Q: What does hybrid DFT (HSE06) give for As substituting for O (As_O) in bixbyite indium oxide in Ia-3 (spin-polarized, total moment 0 μB at charge state +5 and 1 μB at charge state +4, not the lowest-energy structure but a metastable one at charge state +5) (remark: it has rearranged away from the named sites; one charge is never the lowest (negative U); an unsure charge correction; one vibration describes it poorly; from an extrapolated curve; such values missed their lab check)?
A: The Huang Rhys factor (charge +4, from the geometry of charge +5) is 62.

Task: estimate the PW6B95-D3(BJ)//ωB97X-D3(BJ) result for the gas-phase product complex In(N(CH3)2)F2·Al(N(CH3)2)2F from the ligand exchange InF3 + Al(N(CH3)2)3 (singlet spin state) (remark: not checked against measurements).
Answer: enthalpy at 298 K relative to the separated reactants -321.0 kJ/mol

Q: What does DD-r2SCAN give for Ga on Si's site next to Ga on Si's site in diamond cubic Si in Fd-3m (net spin 1 μB at charge -1 and 0 μB at charge -2) (remark: the pair isn't bound at some charges; such values missed their lab check)?
A: The vertical photoionization energy (electron release from charge -2) is 0.46 eV, the vertical emission energy if radiative (hole capture at charge -2) is 0.69 eV and the vertical photoionization energy (hole release from charge -1) is 1.10 eV.

Q: What does DFT (r2SCAN) give for F on O's site next to Zr on Al's site in α-Al2O3 in R-3c (in its lowest form at each charge) (remark: the supercell may bias an open shell's anisotropy; not checked against measurements)?
A: The slope of the formation energy with tensile biaxial strain in the (001) plane (charge +1, Fermi level at the valence band top) is -252 meV/%, the slope of the formation energy with tensile strain under uniaxial stress along [100] (charge +1, Fermi level at the valence band top, minimum over orientations) is -127 meV/% and the slope of the formation energy with tensile strain under uniaxial stress along [100] (charge +1, Fermi level at the valence band top, maximum over orientations) is -57 meV/%.

Task: estimate the hybrid DFT (HSE06) result for a N–Y defect pair (N_O–Y_Ti) in anatase (titanium dioxide) (charge +1, spin 1/2, about Cs symmetry, nucleus: O with 1 N at 1.34 Å and 3 Ti at 2.03 to 2.66 Å, 1.34 Å from the atom with the most spin).
Answer: principal ¹⁷O hyperfine value (smallest in size) 16.8 MHz, principal ¹⁷O hyperfine value (middle in size) 22.3 MHz, principal ¹⁷O hyperfine value (largest in size) -138 MHz and core-polarization part of the isotropic ¹⁷O hyperfine coupling 44.0 MHz

Task: estimate the ωB97M-V//ωB97X-D3(BJ) result for e⁻ + Pt(OH)(acetylacetonate) → Pt(OH)⁺ + acetylacetonate + 2 e⁻ in the gas phase (acac: acetylacetonato) (remark: not checked against measurements).
Answer: thermochemical threshold energy at 0 K 12.49 eV

Task: estimate the DFT (r2SCAN) result for the hydrogen interstitial (H_i) in the vicinity of the SiO2–4H-SiC(11-20) interface (within amorphous SiO2, 4.3 Å off interface 1, attached to 1 O in charge state q = +1, to 1 Si in charge state q = -1) (remark: one site in one model; shallow levels aren't counted).
Answer: stable charge with the Fermi level at the VBM of 4H-SiC 1 e and stable charge with the Fermi level at the CBM of 4H-SiC -1 e

Q: What does harmonic transition-state theory on rev-vdW-DF2 give for the reaction Ru(PhEt)(chd)* → Ru(chd)* + PhEt* on Ru(0001) precovered with 7.5 O per nm² (1.59 nm² cell, PhEt: ethylbenzene, chd: 1,3-cyclohexadiene) (remark: this method missed its lab check on clean surfaces' barriers; any barrier to entering the layer is left out; may be too fast, as any rise to the separated fragments isn't counted)?
A: The log10 of the reaction probability per collision from the gas (300 °C, if the layer doesn't block it) is -5.8.

Task: estimate the DFT (PBEsol) result for the band of the symmetric C-H stretch of CH3 bonded to Si (3 modes per cell) at the reacting site before the step O-H* + HfCl4 → O-HfCl3* + HCl on α-cristobalite SiO2(101) with 2.4 OSiMe3 and 2.4 OH per nm² (1.6 nm² cell) (remark: one of several forms of this termination).
Answer: mean length of the stretching bonds 1.103 Å

Q: What does optB88-vdW//rev-vdW-DF2 give for CHC(O)O adsorbed on Pt(111) (remark: the same calculation in rev-vdW-DF2 missed its lab check)?
A: The formation energy (against CH4(g), H2O(g) and H2(g)) is 3.38 eV.

Task: estimate the hybrid DFT (HSE06) result for S on N's site next to Zr on Al's site in wurtzite AlN in P63mc (charge +1, spin 1/2, about Cs symmetry, nucleus: Al with 3 N at 1.85 to 1.86 Å and 1 S at 2.20 Å, 3.75 Å from the atom with the most spin, mean of 2 alike) (remark: the isotropic part lacks core polarization).
Answer: isotropic ²⁷Al hyperfine coupling a 6.70 MHz and axial ²⁷Al hyperfine coupling b (A∥ = a + 2b) 0.90 MHz

Task: estimate the DFT (r2SCAN) result for a Zn atom (neighbours O at 1.90, 1.94, 2.01 and 2.04 Å; nearest metal In at 3.08 Å; 3.99 Å from the defect) at an O vacancy holding one H (charge 0; as H on metal; the missing O was bonded to 3 In; nearest metals In at 2.3 Å, In at 2.3 Å, In at 3.0 Å, Zn at 3.2 Å and Ga at 3.2 Å) in amorphous InGaZnO4 with a low mass density of 4.75 g cm⁻³ (remark: not checked against measurements; a learned potential made the glass; the isotropic part lacks core polarization; this form is never the stable one in HSE06).
Answer: isotropic ⁶⁷Zn hyperfine coupling 3.4 MHz, principal ⁶⁷Zn hyperfine value (smallest in size) 2.4 MHz, principal ⁶⁷Zn hyperfine value (middle in size) 3.1 MHz and principal ⁶⁷Zn hyperfine value (largest in size) 4.6 MHz

Q: What does r2SCAN+rVV10 give for bare ZrO2(001) (monoclinic, rearranged, 2.8 O replaced per nm², 2 F added per O removed) (periodic surface cell, 1.07 nm² in area)?
A: The mean Bader charge (added F bonded to 2 Zr) is -0.77 e and the mean F-Zr bond length (added F bonded to 2 Zr) is 2.148 Å.

Q: What does RPBE on r2SCAN geometries give for vacancy-assisted Ni migration in IrAl in Pm-3m (substituting for Al, as a complex with a vacant Al site) (remark: not checked against measurements; may not be converged with the cell's size)?
A: The solute-vacancy binding energy (positive if they attract) is -0.27 eV.

Task: estimate the DFT (PBEsol) result for the band of the symmetric Ru-C stretch of C bonded to O and Ru (one mode per cell) at the reacting site after the step Ru(chd)(CO)3 → Ru(chd)(CO)2* + CO (chd = 1,3-cyclohexadiene) on (0001)-oriented β-Si3N4 with 6.0 NH2 and 6.0 NH surface species per nm² (computational cell 1.5 nm² in area) (remark: the product may have lower forms).
Answer: mean length of the stretching bonds 1.874 Å

Task: estimate the rev-vdW-DF2 result for an ordered monolayer of the phosphonic acid C6H7O3P (R-PO(OH)2 → RPO3H* + ½ H2, R = phenyl) on bare (111)-oriented iridium surface (4.49 × 10¹⁴ molecules/cm², 2 per cell) (remark: not checked against measurements; a thicker slab probably binds a little more strongly).
Answer: reaction energy per molecule (from the uncoated surface and the gas, negative if favourable) -1.59 eV and reaction energy per area (from the uncoated surface and the gas, negative if favourable) -7.1 eV/nm²

Task: estimate the r2SCAN+rVV10//rev-vdW-DF2 result for I transfer from adsorbed SiI3CH3 to the Si/Ti-terminated C54-TiSi2(131) surface (unit cell with a < b < c) to give SiI2CH3* and I* (remark: the same calculation in rev-vdW-DF2 missed its lab check; an adsorbate has partly split; it probably has a faster way to split; further bonds break past the saddle).
Answer: activation barrier from the adsorbed reactant 0.01 eV

Q: What does PBEsol ΔSCF on r2SCAN+rVV10 geometries give for a Si atom (in Cl4Si2; bonded to 2 Cl and Si, and to O of the surface; one of 2 alike) of reacted Si2Cl6 (split into Cl4Si2 (on O) and 2 × Cl (on Hf)) on bare (001) surface of monoclinic HfO2 (surface coverage 0.95 nm⁻²) (remark: its lab check passed, but had no case like this; the surface is metastable, as it has a lower form; other products may be lower)?
A: The core-level Si 2p3/2 binding energy (from the vacuum level of the adsorbate-free surface, calibrated to one measured line) is 107.05 eV.

Task: estimate the RPBE//r2SCAN+rVV10 result for the fluorinated (110) surface of rutile GeO2 bearing 5.6 terminal and 5.6 bridging F atoms per nm², following uptake of 7.5 HF molecules per nm² (periodic surface cell, 1.07 nm² in area) (remark: a rebuilt layer, which a real surface needn't reach; sensitive to the slab's thickness).
Answer: shift of the vacuum level from the unmodified surface (against the potential deep in the slab) -0.52 eV

Task: estimate the harmonic transition-state theory on r2SCAN+rVV10//rev-vdW-DF2 result for the reaction Zr(N(CH3)2)3(Cp)* + H* → Zr(N(CH3)2)2(Cp)* + HN(CH3)2* on Al-terminated D023-ZrAl3(110) (remark: the same calculation in rev-vdW-DF2 missed its lab check on barriers; the saddle is only one stage's, and another may be higher; DFT didn't follow the whole path).
Answer: log10 of the forward rate constant in s⁻¹ (200 °C, per site at unit coverages) 0.9, log10 of the forward rate constant in s⁻¹ (300 °C, per site at unit coverages) 3.0, log10 of the forward rate constant in s⁻¹ (400 °C, per site at unit coverages) 4.5 and log10 of the backward rate constant in s⁻¹ (300 °C, per site at unit coverages) -8.4

Task: estimate the DFT (r2SCAN) result for a B interstitial defect (B_i) in Mo3Al in Pm-3n (B2H6 and H2 partial pressures of 1 bar each, compound formation neglected) (remark: not checked against measurements).
Answer: log10 of the solubility in B atoms per host atom (100 °C) -27.0, log10 of the solubility in B atoms per host atom (400 °C) -12.4 and log10 of the solubility in B atoms per host atom (800 °C) -5.5

Q: What does r2SCAN ΔSCF give for C on O's site next to Ti on Ga's site in β-Ga2O3 in C2/m (charge +1, on the O site with 3 Ga at 1.84 to 1.94 Å and the Ga site with 6 O at 1.94 to 2.07 Å, atom: O with 2 Ga at 1.86 to 2.01 Å and 1 Ti at 1.90 Å, 1.9 Å from the defect) (remark: such values missed their lab check)?
A: The core-level O 1s binding-energy shift (relative to the same site in the perfect crystal) is 0.54 eV, the core-level O 1s binding-energy shift (relative to the mean over O's sites in the perfect crystal) is 0.31 eV, the initial-state part of the O 1s shift (relative to the same site in the perfect crystal) is 0.80 eV and the final-state (screening) part of the O 1s shift (relative to the same site in the perfect crystal) is -0.26 eV.

Q: What does DFT (r2SCAN) give for a B–Be defect pair (B_Ga–Be_Ga) in GaN (gallium nitride) (charge 0, Cs symmetry, local vibrational mode: the 8th highest of 11, in a phonon gap) (remark: its lab check passed, but had no case like this)?
A: The isotope shift of the harmonic wavenumber (¹⁰B in place of ¹¹B at the defect's B) is 0.7 cm-1.

Q: What does DFT-LDA give for manganese at a Σ5 (001) twist boundary in body-centered cubic molybdenum (substitutional solute on the Mo site, 1.01 atoms nm⁻²) (remark: the functionals differ on the solute's moment)?
A: The magnetic moment of the Mn solute is 0.08 μB.